DFT results

Crystal, Symmetry, System, Method, Remark, Result, expt.
AgBaO4P, No. 82, -, HSE, -, onset of strong absorption (10 per μm) 7.145 eV; reflectance at 589 nm 5.163 %; refractive index at 589 nm 1.588; extinction coefficient at 589 nm 0.000; refractive index at 193 nm 1.790; extinction coefficient at 193 nm 0.094, -
Ba2O8Sr4Ti, No. 139, -, HSE, -, onset of strong absorption (10 per μm) 4.662 eV; reflectance at 589 nm 10.10 %; refractive index at 589 nm 1.932; extinction coefficient at 589 nm 0.000; refractive index at 193 nm 1.940; extinction coefficient at 193 nm 0.385, -
scheelite-type F4SrZn, -, +0.5% biaxial strain in the (100) plane, HSE, -, onset of strong absorption (10 per μm) 8.432 eV; reflectance at 589 nm 3.174 %; refractive index at 589 nm 1.434; extinction coefficient at 589 nm 0.000; refractive index at 193 nm 1.520; extinction coefficient at 193 nm 0.000, "unstrained F4SrZn (I41/a): refractive index 1.455 (at 589 nm, mean index of uniaxial crystal)"
CdPb2S4Sn, No. 25, -, TASK, -, onset of strong absorption (10 per μm) 1.914 eV; reflectance at 589 nm 38.80 %; refractive index at 589 nm 4.103; extinction coefficient at 589 nm 0.882; refractive index at 193 nm 1.078; extinction coefficient at 193 nm 1.889, -
In2VAsO8, I-4, -, r²SCAN, -, onset of strong absorption (10 per μm) 3.425 eV; reflectance at 589 nm 16.20 %; refractive index at 589 nm 2.347; extinction coefficient at 589 nm 0.000; refractive index at 193 nm 2.347; extinction coefficient at 193 nm 1.008, -
ordered In0.25Al0.75As0.75P0.25, No. 38, +4.5% shear strain between [100] and [001], HSE, -, onset of strong absorption (10 per μm) 3.150 eV; reflectance at 589 nm 26.74 %; refractive index at 589 nm 3.142; extinction coefficient at 589 nm 0.019; refractive index at 193 nm 1.930; extinction coefficient at 193 nm 2.808, -
Pb6S2SeTe3, No. 12, +0.75% biaxial strain in the (001) plane, GGA-PBEsol, -, onset of strong absorption (10 per μm) 1.236 eV; reflectance at 589 nm 66.95 %; refractive index at 589 nm 6.132; extinction coefficient at 589 nm 4.833; refractive index at 193 nm 1.301; extinction coefficient at 193 nm 1.509, -
BiO7SbSi2, No. 5, -, HSE, -, onset of strong absorption (10 per μm) 5.073 eV; reflectance at 589 nm 10.09 %; refractive index at 589 nm 1.931; extinction coefficient at 589 nm 0.000; refractive index at 193 nm 2.384; extinction coefficient at 193 nm 0.695, -
Pb3Se4Zn, No. 215, -, r²SCAN, -, onset of strong absorption (10 per μm) 1.857 eV; reflectance at 589 nm 31.85 %; refractive index at 589 nm 3.380; extinction coefficient at 589 nm 0.810; refractive index at 193 nm 1.243; extinction coefficient at 193 nm 1.625, -
AuO2Rh, No. 166, -, SCAN0, -, onset of strong absorption (10 per μm) 3.468 eV; reflectance at 589 nm 25.85 %; refractive index at 589 nm 3.068; extinction coefficient at 589 nm 0.000; refractive index at 193 nm 2.360; extinction coefficient at 193 nm 2.269, -
ordered Al0.625Ga0.375N, No. 21, -, r²SCAN, -, onset of strong absorption (10 per μm) 5.328 eV; reflectance at 589 nm 16.53 %; refractive index at 589 nm 2.370; extinction coefficient at 589 nm 0.000; refractive index at 193 nm 3.216; extinction coefficient at 193 nm 0.483, -
AsLi2S4Tl, No. 121, -, DD-r2SCANH, -, onset of strong absorption (10 per μm) 4.207 eV; reflectance at 589 nm 16.81 %; refractive index at 589 nm 2.390; extinction coefficient at 589 nm 0.000; refractive index at 193 nm 2.473; extinction coefficient at 193 nm 1.419, -
HgSeSnTe, No. 186, at 1.5 GPa, HSE, -, onset of strong absorption (10 per μm) 1.588 eV; reflectance at 589 nm 37.37 %; refractive index at 589 nm 3.718; extinction coefficient at 589 nm 1.219; refractive index at 193 nm 1.391; extinction coefficient at 193 nm 2.180, -
C3InN6Y, No. 8, -, r²SCAN, -, onset of strong absorption (10 per μm) 3.472 eV; reflectance at 589 nm 16.07 %; refractive index at 589 nm 2.338; extinction coefficient at 589 nm 0.000; refractive index at 193 nm 2.328; extinction coefficient at 193 nm 1.406, -
NaO4Se, No. 2, on the lattice of NaSO4, HSE, -, onset of strong absorption (10 per μm) 6.652 eV; reflectance at 589 nm 6.022 %; refractive index at 589 nm 1.650; extinction coefficient at 589 nm 0.000; refractive index at 193 nm 2.032; extinction coefficient at 193 nm 0.081, -
PbTe, No. 194, +2% uniaxial strain along [0001], r²SCAN, -, onset of strong absorption (10 per μm) 1.764 eV; reflectance at 589 nm 59.19 %; refractive index at 589 nm 6.133; extinction coefficient at 589 nm 3.038; refractive index at 193 nm 0.599; extinction coefficient at 193 nm 1.957, unstrained PbTe (Fm-3m): refractive index 5.48 (at 18520 nm)
CdLi4N2, No. 12, -, r²SCAN, -, onset of strong absorption (10 per μm) 2.232 eV; reflectance at 589 nm 28.49 %; refractive index at 589 nm 3.266; refractive index at 193 nm 1.390; extinction coefficient at 193 nm 1.111, -
BiNa2S2ScSe2, No. 10, +1% biaxial strain in the (001) plane, HSE, -, onset of strong absorption (10 per μm) 3.238 eV; reflectance at 589 nm 23.05 %; refractive index at 589 nm 2.847; extinction coefficient at 589 nm 0.000; refractive index at 193 nm 1.491; extinction coefficient at 193 nm 2.115, -
SiH4, C2/c, at 4 GPa, r2SCAN+D3(BJ), -, onset of strong absorption (10 per μm) 6.653 eV; reflectance at 589 nm 8.997 %; refractive index at 589 nm 1.857; extinction coefficient at 589 nm 0.000; refractive index at 193 nm 2.619; extinction coefficient at 193 nm 0.089, -
Al4As3B2N2P, No. 1, at 5 GPa, evGW0@r2SCAN, -, onset of strong absorption (10 per μm) 3.283 eV; reflectance at 589 nm 25.60 %; refractive index at 589 nm 3.047; extinction coefficient at 589 nm 0.053; refractive index at 193 nm 2.813; extinction coefficient at 193 nm 2.629, -
MgPbSnTe3, No. 15, C2 order with 71% unlike pairs, r²SCAN, doubtful: a label or description may not fit the structure that was computed, onset of strong absorption (10 per μm) 1.221 eV; reflectance at 589 nm 55.96 %; refractive index at 589 nm 4.643; extinction coefficient at 589 nm 3.214; refractive index at 193 nm 1.418; extinction coefficient at 193 nm 2.000, -
Ni2In-type CaH2, No. 194, started as P63/mmc, OFR2, -, onset of strong absorption (10 per μm) 2.769 eV; reflectance at 589 nm 17.97 %; refractive index at 589 nm 2.471; extinction coefficient at 589 nm 0.000; refractive index at 193 nm 1.140; extinction coefficient at 193 nm 1.572, -
ZrSnSi2O8, I-4, "+3% biaxial strain in the (001) plane, other dimensions held", HSE, -, onset of strong absorption (10 per μm) 4.755 eV; reflectance at 589 nm 11.13 %; refractive index at 589 nm 2.001; extinction coefficient at 589 nm 0.000; refractive index at 193 nm 2.192; extinction coefficient at 193 nm 0.427, -
2H β-GaSe, -, -0.5% uniaxial strain along [0001], rev-vdW-DF2, -, onset of strong absorption (10 per μm) 2.628 eV; reflectance at 589 nm 30.53 %; refractive index at 589 nm 3.460; extinction coefficient at 589 nm 0.172; refractive index at 193 nm 2.114; extinction coefficient at 193 nm 2.527, "unstrained GaSe (phase not stated): refractive index 2.75 (single crystal, at 1547 nm)"